free-standing (111) slab of monoclinic (P21/c) HfO2 with 2 cation layers, nothing adsorbed on either face; r2SCAN+rVV10 (remark: not checked against measurements); ECoN in cation layer 1 from the surface (mean of both sides) 5.5
a free-standing (001) film of 8 cation layers cut from polar orthorhombic (Pca21) ZrO2, polar axis c, with 1 × (OH⁻ added on the positive face and H⁺ added on the negative face) per 27 Å² cell; r2SCAN+rVV10 (remark: not checked against measurements); effective coordination number (ECN) in cation layer 1, counting from the positively polarised face 5.5; effective coordination number (ECN) in cation layer 2, counting from the positively polarised face 6.8; effective coordination number (ECN) in cation layer 3, counting from the positively polarised face 6.8; effective coordination number (ECN) in cation layer 4, counting from the positively polarised face 6.8; effective coordination number (ECN) in cation layer 5, counting from the positively polarised face 6.8; effective coordination number (ECN) in cation layer 6, counting from the positively polarised face 6.8
a free-standing (10-10) film of 6 cation layers cut from wurtzite (P63mc) AlN, 2×1 cell, with 1 H2O taken up on each face per 31 Å² cell; r2SCAN+rVV10 (remark: not checked against measurements); ECoN in cation layer 1 from the surface (mean of both sides) 3.8; ECoN in cation layer 2 from the surface (mean of both sides) 4.0; ECoN in cation layer 3 from the surface (mean of both sides) 4.0
isolated slab with 5 metal-atom layers built from bulk ferroelectric Pca21 Hf0.5Zr0.5O2 in the (111) orientation, polar axis c, Hf and Zr in alternate planes, with 1 × (3 O replaced by 2 N) on each face per 45 Å² cell; r2SCAN+rVV10 (remark: not checked against measurements); effective coordination number (ECN) in cation layer 1, counting from the positively polarised face 5.3; effective coordination number (ECN) in cation layer 2, counting from the positively polarised face 6.4; effective coordination number (ECN) in cation layer 3, counting from the positively polarised face 6.5; effective coordination number (ECN) in cation layer 4, counting from the positively polarised face 6.5; effective coordination number (ECN) in cation layer 5, counting from the positively polarised face 5.5
substrate-free film of 10 cation layers cut parallel to (0001) from a wurtzite-type GaN crystal (P63mc), 2×2 slab model with a 35 Å² cross section, F⁻/H⁺ added to the positive/negative side, 3 per side; r2SCAN+rVV10 (remark: not checked against measurements); effective coordination number (ECN) in cation layer 1, counting from the positively polarised face 4.2; effective coordination number (ECN) in cation layer 2, counting from the positively polarised face 4.0; effective coordination number (ECN) in cation layer 3, counting from the positively polarised face 4.0; effective coordination number (ECN) in cation layer 4, counting from the positively polarised face 4.0; effective coordination number (ECN) in cation layer 5, counting from the positively polarised face 4.0; effective coordination number (ECN) in cation layer 6, counting from the positively polarised face 4.0
unsupported (100) thin film of brookite-phase TiO2 with 6 cation layers, indexed using lattice parameters 9.2, 5.4 and 5.1 Å, applied biaxial strain of -2%, nothing adsorbed; r2SCAN+rVV10 (remark: not checked against measurements); ECoN in cation layer 1 from the surface (mean of both sides) 4.4; ECoN in cation layer 2 from the surface (mean of both sides) 5.9; ECoN in cation layer 3 from the surface (mean of both sides) 5.8
freestanding (110)-oriented film of rocksalt MgO (Fm-3m, 10 cation layers thick), clean film held at -2% biaxial lattice strain; r2SCAN+rVV10 (remark: not checked against measurements); ECoN in cation layer 1 from the surface (mean of both sides) 4.0; ECoN in cation layer 2 from the surface (mean of both sides) 5.9; ECoN in cation layer 3 from the surface (mean of both sides) 6.0; ECoN in cation layer 4 from the surface (mean of both sides) 6.0; ECoN in cation layer 5 from the surface (mean of both sides) 6.0
free-standing α-Al2O3 in the corundum structure (R-3c, (11-20) slab, thickness = 6 cation layers), hkl in the 4.8 × 4.8 × 13.0 Å cell setting, O → 2 F substitution at a coverage of 2 per 36 Å² on each surface; r2SCAN+rVV10 (remark: not checked against measurements); ECoN in cation layer 1 from the surface (mean of both sides) 5.1; ECoN in cation layer 2 from the surface (mean of both sides) 5.8; ECoN in cation layer 3 from the surface (mean of both sides) 5.8
free-standing SnO2 in the rutile structure (P42/mnm, (101) slab, thickness = 6 cation layers), 1 added O (peroxo) per side per 27 Å² cell; r2SCAN+rVV10 (remark: not checked against measurements); ECoN in cation layer 1 from the surface (mean of both sides) 5.1; ECoN in cation layer 2 from the surface (mean of both sides) 6.0; ECoN in cation layer 3 from the surface (mean of both sides) 6.0